InSe, freestanding sheet / HSE06@PBE / IP: 6.43 eV